First-principles data

| crystal | symmetry | theory | remark | magnetic moment [μB per atom] |
|---|---|---|---|---|
| LiAuO$_2$ | Pmna | PBE | - | 0.00 |
| Li$_2$MnOS | Pmma | r2SCAN | - | 0.00 |
| Os7IrB2 | P3m1 | PBE | - | 0.00 |
| tetragonal ordered Rb0.2K0.8I0.8Br0.2 | I4/m | r²SCAN+rVV10 | - | 0.00 |
| CrRe$_2$O$_6$ | P4$_2$/mnm | PBE | - | 0.00 |
| LaFeO$_4$ | Cmc2$_1$ | PBE | - | 0.00 |
| Sr$_2$InTaO$_6$ | C2 | r2SCAN | - | 0.00 |
| CaFeVO$_5$ | P-1 | r2SCAN | - | 0.00 |
| RaPdF$_4$ | Cmc2$_1$ | r2SCAN | - | 0.00 |
| Bi$_2$O$_3$ | Cmc2$_1$ | r²SCAN+rVV10 | - | 0.00 |
| As$_2$TeSe$_2$ | Cmc2$_1$ | r²SCAN+rVV10 | - | 0.00 |
| Ag$_2$CaZrO$_4$ | C2/m | PBE | - | 0.00 |
| Ba$_2$AgSbO$_6$ | Fm-3m | r2SCAN | the magnetic order is undecided | 0.00 |
| PaCoGe | C2/m | r2SCAN | - | 0.00 |
| FeCl$_3$ | P6$_3$/mcm | r²SCAN+rVV10 | - | 0.00 |
| monoclinic RbMo3O6S2 | C2/m | r2SCAN | - | 0.00 |
| K$_4$CuO$_2$I$_2$ | Ibam | r²SCAN+rVV10 | - | 0.00 |
| MgTe | P4$_2$/mnm | PBE | - | 0.00 |
| Te2Cl | C2/m | r²SCAN+D4 | - | 0.00 |
| BaHgSe$_2$ | Pmc2$_1$ | HSEsol | - | 0.00 |
| HAsOBr$_2$ | P-1 | r²SCAN+D4 | - | 0.00 |
| CaBi$_3$ | Pm-3m | r2SCAN | - | 0.00 |
| BaCeO3 | Pnma | PBE | - | 0.00 |
| H2O | Cmc21 | r2SCAN | - | 0.00 |